Simulation summary

CsGdCdSe$_{3}$ (space group Cmcm) | r²SCAN+rVV10 | average Bader charge of Cs: 0.81 e | average Bader charge of Gd: 1.87 e | average Bader charge of Cd: 0.65 e | average Bader charge of Se: -1.11 e
InVSe$_{2}$ (space group P$\bar{6}$m2) | r²SCAN | 11 component of the elastic stiffness tensor in Voigt notation: 94.1 GPa | 12 component of the elastic stiffness tensor in Voigt notation: 25.3 GPa | 13 component of the elastic stiffness tensor in Voigt notation: 8.8 GPa | 33 component of the elastic stiffness tensor in Voigt notation: 103 GPa | 44 component of the elastic stiffness tensor in Voigt notation: 8.8 GPa
Rb$_{2}$RaBr$_{4}$ (space group I$\bar{4}$2d) | r²SCAN+rVV10 | enthalpy of formation: -2.2 eV atom⁻¹
La$_{6}$RhAg$_{5}$ (space group Cmmm) | r²SCAN | reflectance dip wavelength: 660 nm | reflectance at the dip: 46 %
Ni6SiSb (space group P4/mmm) | r²SCAN | nearest-neighbour spacing d(Ni–Ni): 2.44 Å | d$_{NN}$(Ni–Si): 2.44 Å | d$_{NN}$(Ni–Sb): 2.54 Å
Rb$_{3}$InP$_{2}$ (space group P$\bar{1}$) | r²SCAN+rVV10 | calculated minimum vertical gap between the valence and conduction bands: 0.81 eV
Ti$_{6}$CS$_{2}$ (space group C2/m) | r²SCAN | Ti 3d electron count per atom (filled states): 3.0 | centroid of the occupied Ti 3d PDOS (E$_{F}$ = 0): -1.87 eV | C 2p electron count per atom (filled states): 3.4 | centroid of the occupied C 2p PDOS (E$_{F}$ = 0): -3.62 eV | S 3p electron count per atom (filled states): 4.5 | centroid of the occupied S 3p PDOS (E$_{F}$ = 0): -6.19 eV
Ti$_{5}$Zn$_{2}$C$_{3}$ (space group R$\bar{3}$m) | r²SCAN | 11 component of the elastic stiffness tensor in Voigt notation: 331 GPa | 12 component of the elastic stiffness tensor in Voigt notation: 83.9 GPa | 13 component of the elastic stiffness tensor in Voigt notation: 60.7 GPa | 33 component of the elastic stiffness tensor in Voigt notation: 251 GPa | 44 component of the elastic stiffness tensor in Voigt notation: 62.4 GPa | 14 component of the elastic stiffness tensor in Voigt notation: 0.9 GPa
La$_{3}$Au$_{2}$Zn$_{4}$ (space group C2/m) | r²SCAN | volume per atom: 23 Å^3/atom
KTl2ReCl8 (space group P2/m) | r²SCAN+rVV10 | magnetic moment at the Tl site: -0.04 μ_B | magnetic moment at the Re site: 1.41 μ_B
Sr$_{2}$SiTe$_{2}$S$_{2}$ (space group P2$_{1}$/m) | r²SCAN+rVV10 | m*$_{h}$,b: 0.31 m_0 | hole effective mass along the c axis: 0.85 m_0 | effective mass of holes normal to the (100) plane: 1.0 m_0
barium aluminum niobate (space group R$\bar{3}$m) | r²SCAN | B/G ratio: 1.98 | longitudinal speed of sound: 6.21 km s⁻¹ | shear-wave speed c$_{s}$: 3.41 km s⁻¹ | average acoustic velocity: 3.80 km s⁻¹ | Debye temperature (Θ$_{D}$): 476 K | minimum phonon thermal conductivity: 1.3 W/mK
MgAl$_{5}$ (space group Amm2) | r²SCAN | Mg-site V$_{zz}$: 0.05 ×10²¹ V/m² | η of the EFG at Mg: 0.14 | abs(C$_{Q}$) for Mg: 0.227 MHz | highest pure quadrupole resonance frequency of magnesium: 0.068 MHz
YRhInAl$_{4}$ (space group P4/mmm) | r²SCAN | 11 component of the elastic stiffness tensor in Voigt notation: 200 GPa | 12 component of the elastic stiffness tensor in Voigt notation: 46.0 GPa | 13 component of the elastic stiffness tensor in Voigt notation: 48.3 GPa | 33 component of the elastic stiffness tensor in Voigt notation: 196 GPa | 44 component of the elastic stiffness tensor in Voigt notation: 58.9 GPa | 66 component of the elastic stiffness tensor in Voigt notation: 56.6 GPa
YZn4Si2 (space group Cmmm) | r²SCAN | reflectance at a wavelength of 450 nm: 59 % | reflectance at a wavelength of 550 nm: 62 % | reflectance at a wavelength of 633 nm: 64 % | reflectance at a wavelength of 650 nm: 64 %
NpAs (space group Fm-3m) | r²SCAN | average Bader charge of Np: 1.59 e | average Bader charge of As: -1.59 e
MgCu$_{5}$Ge$_{2}$ (space group P4/mmm) | r²SCAN | bulk modulus B$_{0}$: 110 GPa
Mg5InAl (space group C2/c) | r²SCAN | CIE L*: 94 | a* value: 0.00 | yellowness (b*): -1 | chroma C*: 1
LaIrSb (space group Pnma) | r²SCAN | La 5d electron count per atom (filled states): 2.2 | centroid of the occupied La 5d PDOS (E$_{F}$ = 0): -2.60 eV | La 4f electron count per atom (filled states): 0.2 | centroid of the occupied La 4f PDOS (E$_{F}$ = 0): -1.79 eV | Ir 5d electron count per atom (filled states): 8.1 | centroid of the occupied Ir 5d PDOS (E$_{F}$ = 0): -2.39 eV
SrAu$_{2}$InGa (space group P4/nmm) | r²SCAN | volume per atom: 23 Å^3/atom
Y$_{3}$NbFe$_{8}$ (space group R3m) | r²SCAN | Y-4d N(E$_{F}$) per eV per Y atom: 0.17 | Nb-4d N(E$_{F}$) per eV per Nb atom: 0.45 | Fe-3d N(E$_{F}$) per eV per Fe atom: 0.20
CaMg2Ge2 (space group P4/nmm) | r²SCAN | Ca-site V$_{zz}$: 0.85 ×10²¹ V/m² | η of the EFG at Ca: 0.00 | abs(C$_{Q}$) for Ca: 0.835 MHz | highest pure quadrupole resonance frequency of calcium: 0.179 MHz
NiPdPt (space group Cmcm) | r²SCAN | volume per atom: 14 Å^3/atom
ordered LaGe$_{0.5}$Si$_{1.5}$ (space group Fmmm) | r²SCAN | reflectance at a wavelength of 450 nm: 54 % | reflectance at a wavelength of 550 nm: 61 % | reflectance at a wavelength of 633 nm: 65 % | reflectance at a wavelength of 650 nm: 65 %